C1 N1 Y4 in R-3m, no. 166
functional: r2SCAN
net spin moment: 0.1 μB/atom

C3 Sc1 Ta2 in Immm, no. 71
functional: r2SCAN
net spin moment: 0.0 μB/atom

Hf2 Ru1 Tc1 in Fm-3m, no. 225
functional: r2SCAN
net spin moment: 0.0 μB/atom

N34 Sc39 in P-3m1, no. 164
functional: r2SCAN
net spin moment: 0.0 μB/atom

CuGa8(BF4)7F4 in P1
functional: r2SCAN
remark: the magnetic order is undecided
net spin moment: 0.0 μB/atom

AgCu2SbSe4 in I-42m
functional: HSE06
net spin moment: 0.0 μB/atom

Au8 Sn3 Sr3 in Pnnm, no. 58
functional: r2SCAN
net spin moment: 0.0 μB/atom

Pd1 Tl1 in P63/mmc, no. 194
functional: r2SCAN
net spin moment: 0.0 μB/atom

Bi1 Mg2 N1 in R-3m, no. 166
functional: r2SCAN
net spin moment: 0.0 μB/atom

In2 N3 Ti5 in R-3m, no. 166
functional: PBEsol
net spin moment: 0.0 μB/atom

As2 Ge1 Hf3 Os3 in P-62m, no. 189
functional: r2SCAN
net spin moment: 0.0 μB/atom

Ge3 Hf3 Ta2 in P63/mcm, no. 193
functional: r2SCAN
net spin moment: 0.0 μB/atom

Nb3W5 in R3m
functional: r2SCAN
net spin moment: 0.0 μB/atom

Nb1 O5 P1 in P4/n, no. 85
functional: r2SCAN
net spin moment: 0.0 μB/atom

VNi12Ge3 in P4/mmm
functional: r²SCAN+rVV10
net spin moment: 0.0 μB/atom

F1 La1 S1 in P4/nmm, no. 129
functional: r2SCAN
net spin moment: 0.0 μB/atom